Calculated properties

Within r2SCAN+rVV10, trigonal InSn₂Te₃ (101̄1) (space group #164) is found to have an E_surf of 0.37 J/m².
Within r2SCAN+rVV10, the (10-14) surface of NaBiS2 (space group R-3m) is found to have an E_surf of 0.40 J/m².
hexagonal CdSe (112̄1) (space group #186) was studied in r2SCAN, where its E_surf equals 0.42 J/m².
The (01-18) surface of Y3N2 (space group R-3m) was studied in r2SCAN, where its E_surf equals 1.09 J/m².
Within r2SCAN, antiperovskite Y₃SnC (210) is found to have an E_surf of 1.40 J/m².
Within r2SCAN, rhombohedral BiAlO₃ (101̄4) (space group #161) is found to have an E_surf of 1.20 J/m².
cubic AgZnMn₄Se₈ (311) (space group #216) was studied in r2SCAN, where its E_surf equals 0.45 J/m².
The (01-18) surface of Mn2Pd4AlSn (space group R-3m) was studied in r2SCAN, where its E_surf equals 1.27 J/m².